Simulation summary

We ran HISS on Cu interstitial defect near the interface between SiO₂ and the underlying Si₃N₄ (0.5 Å into the amorphous SiO2 from interface 2, bonded to 2 N + 2 O at charge +2, bonded to 1 N + 1 O + 2 Si at charge -1) (remark: one site in one model; not converged with the cell's size; its depth differs with its charge; the same calculation in HSE06 missed its lab check) and found that its (+1/-1) charge transition level above the VBM of amorphous Si₃N₄ is 3.73 eV.